{"formula": "Ir", "sg": "Fm-3m, #225", "case": "ledge along [1-12] on the (110)-oriented surface, unreconstructed, one layer high", "xc": "r²SCAN+rVV10 on rescaled PBEsol geometries", "remark": "not checked against measurements; not converged with the slab's thickness or the k-mesh; fitted to a few narrow terraces", "step-step repulsion strength A (energy per length A/w² at step spacing w) [meV Å]": 523}